First-principles data

compound  symmetry  case  functional  remark  result
MgRh2Ni  I-4m2, no. 119  Vac_Rh^0 (site 2 of 2), 32-atom cell  PBEsol+DMFT  -  largest lasting moment of a d shell in the paramagnet 0.226 μB; largest instantaneous moment of a d shell 1.191 μB
ilmenite nickel titanate  R-3, no. 148  Mg_Ni, 1 in 8  PBEsol+DMFT  not the ground state  largest lasting moment of a d shell in the paramagnet 1.846 μB; largest instantaneous moment of a d shell 1.893 μB
TaFe4Rh  F-43m, no. 216  Ru_Fe, 1 in 16  PBEsol+DMFT  -  largest lasting moment of a d shell in the paramagnet 1.196 μB; largest instantaneous moment of a d shell 2.081 μB
D03 trimanganese silicide  -  Sb_Mn (next to 8 Mn), 1 in 24  PBEsol+DMFT  -  largest lasting moment of a d shell in the paramagnet 2.303 μB; largest instantaneous moment of a d shell 2.750 μB
NiAs-type AlAs  P63/mmc  Fe substituting for Al, 1 in 18  PBEsol+DMFT  -  largest lasting moment of a d shell in the paramagnet 2.033 μB; largest instantaneous moment of a d shell 2.401 μB
Hf2Nb2SeS3Te4  P1  -  PBEsol+DMFT  -  largest lasting moment of a d shell in the paramagnet 0.279 μB; largest instantaneous moment of a d shell 1.743 μB; mass enhancement of the quasiparticles 1.149
L12 Fe3Pt  Pm-3m, no. 221  Sb_Pt, 1 in 8  PBEsol+DMFT  -  largest lasting moment of a d shell in the paramagnet 1.884 μB; largest instantaneous moment of a d shell 2.444 μB
WMoRuCo5  Amm2, no. 38  -  PBEsol+DMFT  -  largest lasting moment of a d shell in the paramagnet 0.290 μB; largest instantaneous moment of a d shell 1.766 μB; mass enhancement of the quasiparticles 1.472
Sr3MoO6  R-3, no. 148  La_Sr, 1 in 12  PBEsol+DMFT  -  largest lasting moment of a d shell in the paramagnet 0.861 μB; largest instantaneous moment of a d shell 1.644 μB
(001) Ti4SnTe8 surface  F-43m, no. 216  5.6 Å film  PBEsol+DMFT  -  largest lasting moment of a d shell in the paramagnet 0.352 μB; largest instantaneous moment of a d shell 1.612 μB
Cr4AgZnSe8  I-4m2, no. 119  Bi_Se (next to 1 Ag and 3 Cr), 1 in 16  PBEsol+DMFT  -  largest lasting moment of a d shell in the paramagnet 3.592 μB; largest instantaneous moment of a d shell 3.771 μB
CrTi2ZrN4  P4/mmm  neutral N vacancy (next to 4 Ti and 2 Zr), 32-atom cell  PBEsol+DMFT  -  largest lasting moment of a d shell in the paramagnet 3.026 μB; largest instantaneous moment of a d shell 3.317 μB
(10-10) Mn6Ge2P surface  P-62m, no. 189  10.9 Å film  PBEsol+DMFT  -  largest lasting moment of a d shell in the paramagnet 3.510 μB; largest instantaneous moment of a d shell 3.657 μB
Sc3Ir2CoSn3  P-62m  -  PBEsol+DMFT  -  largest lasting moment of a d shell in the paramagnet 0.332 μB; largest instantaneous moment of a d shell 1.375 μB
Ir2RhCoAl4  R-3m  Ge substituting for Al (next to 6 Al, 3 Co, 4 Ir and 1 Rh), 1 in 16  PBEsol+DMFT  -  largest lasting moment of a d shell in the paramagnet 0.452 μB; largest instantaneous moment of a d shell 1.386 μB
MnSnS4  -  Vac_Mn^0 in a sheet, 36-atom cell  PBEsol+DMFT  -  largest lasting moment of a d shell in the paramagnet 3.301 μB; largest instantaneous moment of a d shell 3.518 μB